First-principles data

At the r²SCAN+rVV10 level, a cluster of 2 Ta atoms on the bare GaN(10-10) surface (lowest flat-lying form) shows a minimum intra-cluster Ta-Ta bond length of 2.83 Å, a d_min(N_surf) of 1.91 Å, a qB(cluster) of 2.60 e, a net spin magnetization of the cluster by Hirshfeld partitioning of 1.7 μB and a cluster–substrate binding energy excluding the relaxation of the detached cluster (positive = bound) of 9.30 eV.
According to r²SCAN+rVV10, Ta_5 on O-terminated TiN(111), O filling every site of the next N layer (lowest flat-lying form) (remark: an idealized termination; the flat form isn't level) has a minimum intra-cluster Ta-Ta bond length of 2.44 Å, a d_min(O_surf) of 1.93 Å, a qB(cluster) of 4.02 e, a net spin magnetization of the cluster by Hirshfeld partitioning of 0.9 μB and a cluster–substrate binding energy excluding the relaxation of the detached cluster (positive = bound) of 12.31 eV.